Task: estimate the r2SCAN+rVV10 result for the band of the antisymmetric C-H stretch of CH3 bonded to N (the higher in wavenumber of 2 such; 6 modes per cell) at the reacting site after the step La-O-H* + Hf(NMe2)4 → La-O-Hf(NMe2)3* + HNMe2 (earlier: LaCp3 binds at O-H and loses Cp as CpH, then H2O replaces the grafted group's Cp with OH, releasing CpH (twice)) on OH-terminated α-cristobalite SiO2(101) with 4.9 single Si-OH groups per nm² (slab model with a cell area of 1.6 nm²) (remark: not checked against measurements; other bonds also changed, which the equation doesn't show; the product may have lower forms).
Answer: infrared intensity (per cell, field normal to the surface) 19 km/mol

Q: What does HSE06-D3(BJ)//r2SCAN+rVV10 give for a neutral Bi atom on Si's site in clean Si(001)-(2×1) surface, εxx = εyy = +3.0% (2.51 nm² simulation cell) (remark: r2SCAN+rVV10 missed its lab check; a bare dimer is flat rather than buckled in some state; a structure isn't fully relaxed; includes a rearrangement of the surface; its electronic state is in doubt; on this stretched face a flat dimer may be lower; the reference has a trapped carrier, so it depends on that one's depth)?
A: The segregation energy from the ninth atomic layer to the third atomic layer (under a dimer row) (negative if favourable) is 0.05 eV.

Q: What does PBEsol give for polar orthorhombic (Pca21) Hf0.5Zr0.5O2 with Sr on 3.12% of the cation sites and compensating vacancies on 1.56% of the O sites (clamped to the polar phase's (111) plane at +1% biaxial strain, in its own lowest orientation, one quasi-random Zr16Hf15SrO63 cell) (remark: not checked against measurements)?
A: The shortest edge of the pseudocubic cell is 5.063 Å, the middle edge of the pseudocubic cell is 5.095 Å and the longest edge of the pseudocubic cell is 5.273 Å.

Task: estimate the PBEsol ΔSCF on r2SCAN+rVV10 geometries result for a Zn atom (bonded to 2 O of the surface) of the adsorbed product of the step O-H* + O-ZnEt* → (O)2Zn* + C2H6 (earlier: ZnEt2 binds at O-H and loses Et as C2H6) on hydroxylated (-111) surface of monoclinic HfO2 with 2.3 terminal and 2.3 bridging OH groups per nm² (coverage = 0.76/nm2) (remark: its lab check passed, but had no case like this; its calibration, in a metal, may not carry over; the product may have lower forms).
Answer: core-level Zn 2p3/2 binding energy (from the vacuum level of the adsorbate-free surface, calibrated to one measured line) 1027.85 eV

Task: estimate the rev-vdW-DF2 result for the band of the antisymmetric N-C stretch of CH2 bonded to C and N (mixed with the rock of CH3 bonded to C; one mode per cell) at the reacting site before the step O-SiH2(NEt2)* + H2O → O-SiH2(OH)* + HNEt2 (earlier: SiH2(NEt2)2 binds at O-H and loses NEt2 as HNEt2) on a-InGaZnO4 terminated by OH at an areal density of 6.9 nm⁻² (slab model with a cell area of 1.2 nm²) (remark: not checked against measurements; one small patch, and a learned potential made the glass).
Answer: infrared intensity (per cell, field normal to the surface) 6.0 km/mol

Task: estimate the ωB97M-V/SMD//B3LYP-D4 result for the aqueous oxidation of the Si-As bond of SiH2(OH)-AsH2 (a cluster model of arsenic-doped silicon) by H2SO5 (stepwise oxidation mechanism, with 3 additional explicit waters, etchant as a preformed complex at 1 M) (remark: this method missed its lab check).
Answer: electronic energy of the reactant complex relative to the separated reactants -35.6 kJ/mol, electronic energy of the first transition state relative to the separated reactants (As-O forms and O-O breaks) 39.1 kJ/mol, electronic energy of the intermediate relative to the separated reactants (with the bond whole after the oxidant has split) -324.1 kJ/mol, electronic energy of the second transition state relative to the separated reactants (Si-O forms and Si-As breaks) -319.3 kJ/mol and electronic energy of the product complex relative to the separated reactants -444.5 kJ/mol

Task: estimate the r2SCAN-D4/SMD//B3LYP-D4 result for the aqueous oxidation of the Ge-Si bond of GeH(OH)2-SiH3 (a cluster model of SiGe) by H2SO5 (3 further explicit waters, etchant at 1 mol/L, its parts already together, multistep oxidation) (remark: this method missed its lab check; the change with temperature is unreliable; ωB97M-V's barriers for Ge and SiGe are far above those from measured etch rates).
Answer: log10 of the Eyring rate per bond in s⁻¹ (80 °C, 1 mol/L of preassociated etchant) 1.4 and log10 of the Eyring rate per bond in s⁻¹ (130 °C, 1 mol/L of preassociated etchant) 1.6

Task: estimate the LAK on r2SCAN geometries result for an O atom (bonded to 4 Zn; 3.28 Å from the defect) at an O vacancy holding two H (charge +2; as one H on metal and a hydroxyl; the missing O was bonded to 1 In and 3 Zn; nearest metals In at 1.9 Å, Zn at 2.2 Å, Zn at 2.2 Å, Zn at 2.3 Å and In at 3.3 Å) in amorphous In-Zn oxide (In:Zn = 1:3) (remark: such values missed their lab check; a learned potential made the glass).
Answer: quadrupole coupling C_Q of ¹⁷O 1.23 MHz

Q: What does r2SCAN on r2SCAN+rVV10 geometries give for a surface O atom (bonded to H and Zr, and to Si of the adsorbate; 0.9 Å above the adsorbate-free surface's top heavy atom) beside intact adsorbed SiH3(NiPr2) on hydroxylated monoclinic ZrO2(-111), with 4.5 bridging OH per nm² (coverage 0.75 per nm²) (remark: a bond of the surface opens)?
A: The Bader charge of O (ground state) is -1.39 e and the Bader charge of O (with the core hole, counting its charge) is -1.03 e.

Q: What does r2SCAN on HSE06 geometries give for a substitutional tantalum impurity at the gallium site in wurtzite GaN (space group P63mc, No. 186) (charge +1, spin 1/2, about Cs symmetry, nucleus: N with 3 Ga at 1.98 Å and 1 Ta at 2.05 Å, 2.05 Å from the atom with the most spin) (remark: in a test radical the isotropic part was over 25% off the all-electron value)?
A: The isotropic ¹⁴N hyperfine coupling a is -0.83 MHz and the axial ¹⁴N hyperfine coupling b (A∥ = a + 2b) is 1.49 MHz.

Q: What does transition-state theory with Eckart tunneling on PBE0-D3(BJ)//ωB97X-D3(BJ) give for the homogeneous gas reaction in which Al(CH3)2Cl and BCl3 swap ligands to yield Al(CH3)Cl2 and BCl2CH3 (remark: not checked against measurements)?
A: The log10 of the rate constant in cm³ molecule⁻¹ s⁻¹ (100 °C, high-pressure limit) is -16.3, the log10 of the rate constant in cm³ molecule⁻¹ s⁻¹ (200 °C, high-pressure limit) is -16.0, the log10 of the rate constant in cm³ molecule⁻¹ s⁻¹ (300 °C, high-pressure limit) is -15.8 and the log10 of the rate constant in cm³ molecule⁻¹ s⁻¹ (400 °C, high-pressure limit) is -15.6.

Task: estimate the r2SCAN+rVV10 result for the reaction Si-C + HCl → Si-Cl + H-C of one molecule with one Si-C bond in amorphous SiOCN containing 11 atomic percent hydrogen (modeled as Si40O40N18C10H14) (reactant complex at a single typical site: bond length 1.88 Å, Si under attack with 2 O and 2 C neighbors, departing C with 2 H and 2 Si neighbors at 106°, 107° and 120° to the bond) (remark: the glass is a bond-switching model).
Answer: distance from the attacked Si to the leaving C 1.88 Å, distance from the attacked Si to the molecule's Cl 4.13 Å, distance from the molecule's Cl to the transferred H 1.32 Å and distance from the leaving C to the transferred H 4.48 Å

Q: What does rev-vdW-DF2//r2SCAN+rVV10 give for CoCp2 adsorbed on bare β-Ga2O3(010) (undissociated, 0.73 molecules/nm²) (remark: not checked against measurements; the surface is metastable, as it has a lower form; at best metastable, as a reacted form is lower in r2SCAN+rVV10)?
A: The adsorption energy (negative if bound) is -1.38 eV.

Q: What does ωB97M-V//ωB97X-D3(BJ) give for the gas-phase dissociative ionization e⁻ + Y(OEt)3 → Y(OEt)2⁺ + OEt + 2 e⁻ (remark: not checked against measurements; a structure keeps a stray imaginary mode)?
A: The thermochemical threshold energy at 0 K is 10.06 eV.

Task: estimate the harmonic transition-state theory on optB88-vdW//rev-vdW-DF2 result for the reaction Ru(acac)3* → Ru(acac)2* + acac* on Ru(10-15) precovered with 4.1 CH3 per nm² (1.69 nm² cell, acac: acetylacetonate) (remark: the same calculation in rev-vdW-DF2 missed its lab check on clean surfaces' barriers; any barrier to entering the layer is left out; may be too fast, as any rise to the separated fragments isn't counted).
Answer: log10 of the reaction probability per collision from the gas (300 °C, if the layer doesn't block it) 0.0

Task: estimate the r2SCAN result for polar orthorhombic (Pca21) HfO2 with Ca on 6.25% of the cation sites and compensating vacancies on 3.12% of the O sites ((001) film at -2% biaxial strain, one quasi-random Hf30Ca2O62 cell, uniform polarization reversal with the polar and spacer layers swapping roles) (remark: not checked against measurements).
Answer: switching barrier 77.4 meV per formula unit, energy of the reversed state relative to the start, with the dopants left in place 54.6 meV per formula unit and spontaneous polarization (half the charge switched along c) 50.7 μC/cm²

Task: estimate the HSE06 on r2SCAN geometries result for one Y interstitial in hydrogenated amorphous silicon carbide, a-SiC:H, at 42% H (εF = Eg/2, referenced to the VBM) (remark: not checked against measurements; the glass is a bond-switching model).
Answer: most stable charge state 1 e

Task: estimate the r2SCAN+rVV10 result for perovskite CaTiO3 with K substituting for 2 Ca and 1 missing O per 8 formula units (min-energy config. found, stress = 0, SG Pm, axes apc ≤ bpc ≤ cpc) (remark: not checked against measurements; the perovskite cell's tilts and polarity may come from its cation order; the cell is polar, so this may be a frozen ferroelectric's response; includes local shifts around the defects).
Answer: ionic polarization from formal charges 11.2 μC/cm²

Q: What does r2SCAN give for GaAlAs2 (P-4m2) with a substitutional S concentration of 3.4×10²⁰/cm³ (1.56% of As lattice sites) (ordered alloy, neutral dopants in a periodic supercell, undoped r2SCAN lattice parameters, without SOC) (remark: not checked against measurements)?
A: The shift on doping of the lowest level into which the conduction band edge splits is -0.134 eV, the spectral weight of the lowest level into which the conduction band edge splits is 32 %, the shift on doping of the second-lowest level into which the conduction band edge splits is -0.027 eV, the spectral weight of the second-lowest level into which the conduction band edge splits is 49 %, the shift on doping of the third-lowest level into which the conduction band edge splits is 0.042 eV and the spectral weight of the third-lowest level into which the conduction band edge splits is 15 %.

Task: estimate the B2GP-PLYP-D3(BJ)//ωB97X-D3(BJ) result for gaseous SiCl3(hfac) (name: trichloro(hexafluoroacetylacetonato)silane) (remark: not checked against measurements).
Answer: vertical ionization energy 10.94 eV, adiabatic ionization energy 10.11 eV, vertical electron affinity 1.30 eV, adiabatic electron affinity 2.72 eV and anion vertical detachment energy 3.61 eV

Task: estimate the LAK on r2SCAN geometries result for an O atom (bonded to 4 In at 2.15 to 2.30 Å) in amorphous In-Ga-Zn oxide (In:Ga:Zn = 4:1:1) (defect-free, quenched sample 7) (remark: such values missed their lab check; a learned potential made the glass).
Answer: quadrupole coupling C_Q of ¹⁷O -2.40 MHz

Task: estimate the LAK on r2SCAN geometries result for a Zn atom (bonded to 4 O at 1.98 to 2.00 Å) in amorphous In-Ga-Zn oxide (In:Ga:Zn = 5:1:6) (defect-free, quenched sample 7) (remark: such values missed their lab check; a learned potential made the glass).
Answer: quadrupole coupling C_Q of ⁶⁷Zn -13.1 MHz

Q: What does rev-vdW-DF2 give for the band of the antisymmetric Mo-Cl stretch of Cl bonded to Ir and Mo (one mode per cell) at the reacting site after the step MoOCl4 → MoOCl3* + Cl* on bare iridium (111) substrate (slab model with a cell area of 1.0 nm²) (remark: not checked against measurements; the product may have lower forms)?
A: The infrared intensity (per cell, field normal to the surface) is 0.0 km/mol.

Task: estimate the HISS result for Ga vacancy (V_Ga) near the heterojunction of pseudomorphic Al0.5Ga0.5N with GaN(0001) (1.0 Å into GaN from interface 1, Ga-face (0001) GaN against Al0.5Ga0.5N, site bonded to 4 N, EF at the GaN VBM, μ_Ga from α-Ga) (remark: one site in one model; the defect moves or rebonds away from this site; a hybrid's energy for a metal is a doubtful reference; not checked against measurements).
Answer: formation energy (charge +2) 6.42 eV

Task: estimate the PBEsol ΔSCF on r2SCAN+rVV10 geometries result for a surface N atom (bonded to 2 Si, and to Ti of the adsorbate; 0.2 Å below the adsorbate-free surface's top heavy atom) beside intact adsorbed Ti(OiPr)4 on pristine β-Si3N4(0001) (coverage = 0.67/nm2) (remark: its lab check passed, but had no case like this; the surface is metastable, as it has a lower form).
Answer: core-level N 1s binding energy (from the vacuum level of the adsorbate-free surface, calibrated to one measured line) 402.65 eV and core-level N 1s binding-energy shift (relative to the substrate's own line) -0.16 eV

Q: What does PBEsol on r2SCAN geometries give for rhenium interstitial migration in WN (space group Pm-3m, No. 221) (remark: not checked against measurements)?
A: The migration barrier (in all three dimensions) is 5.39 eV, the solution energy at the highest saddle (against bulk Re) is 6.56 eV, the energy of the true interstitial above the lowest form, where it takes a host atom's site is 0.27 eV and the migration barrier as a true interstitial, never resting on a host atom's site is 9.58 eV.

Q: What does r2SCAN give for Mo interstitial in a-La2O3 (q = +5 e, averaged over the simulation cells) (remark: a learned potential made the glass; a saddle is unconfirmed)?
A: The Bader charge of Mo (at the transition state of migration) is 2.41 e, the net spin moment (at the transition state of migration) is 1 μB, the distance from Mo to its nearest atom (at the transition state of migration) is 1.80 Å and the strain energy of the glass (at the transition state of migration) is 17.57 eV.

Q: What does LAK on r2SCAN geometries give for a Ga atom (bonded to 4 O; 3.72 Å from the defect) at interstitial H (charge +1; as a hydroxyl; nearest metals Ga at 2.4 Å, Ga at 2.6 Å, Ga at 2.7 Å, In at 2.8 Å and In at 2.9 Å) in amorphous indium gallium oxide with an atomic In:Ga ratio of 1:5 (remark: such values missed their lab check; a learned potential made the glass)?
A: The quadrupole coupling C_Q of ⁷¹Ga is 32.5 MHz.

Task: estimate the r2SCAN on r2SCAN+rVV10 geometries result for a C atom (in C4H13N2OTi; bonded to 3 H and N; one of 4 alike) of the adsorbed product of the step O-Ti(NMe2)3* + H2O → O-Ti(NMe2)2(OH)* + HNMe2 (earlier: Ti(NMe2)4 binds at O-H and loses NMe2 as HNMe2) on hydroxylated hexagonal La2O3(0001), with 10.0 OH per nm² (coverage 0.83 per nm²) (remark: one of several forms of this termination; the surface is metastable, as it has a lower form; the product may have lower forms; a little less sure, as it converged slowly).
Answer: Bader charge of C (with the core hole, counting its charge) -0.73 e and adsorbate's gain of Bader electrons with the core hole (which overstates the charge transfer) 0.17

Task: estimate the harmonic transition-state theory on optB88-vdW//rev-vdW-DF2 result for the reaction CHCHNH2* → CHCHNH* + H* on Al-terminated NiAl(100) (remark: the same calculation in rev-vdW-DF2 missed its lab check on barriers).
Answer: log10 of the forward rate constant in s⁻¹ (200 °C) 2.2, log10 of the forward rate constant in s⁻¹ (300 °C) 4.2, log10 of the forward rate constant in s⁻¹ (400 °C) 5.7 and log10 of the backward rate constant in s⁻¹ (300 °C, per site at unit coverages) -1.7

Q: What does r2SCAN on HSE06 geometries give for a substitutional sulfur impurity at the carbon site neighboring a substitutional vanadium impurity at the silicon site in 4H-SiC (space group P63mc, No. 186) (4H polytype, charge +2, spin 1/2, on the quasi-cubic site of C and the quasi-cubic site of Si, about Cs symmetry, nucleus: Si with 4 C at 1.86 to 1.90 Å, 3.23 Å from the atom with the most spin, mean of 2 alike)?
A: The net spin on the atom (in its Voronoi cell) is 0.004 electrons.

Q: What does CCSD(T)//ωB97X-D3(BJ) give for gaseous SiF(NMe2)2 (name: bis(dimethylamido)fluorosilicon) (remark: not checked against measurements)?
A: The vertical ionization energy is 7.22 eV, the adiabatic ionization energy is 5.80 eV, the vertical electron affinity is 0.50 eV, the adiabatic electron affinity is 1.34 eV and the anion vertical detachment energy is 2.01 eV.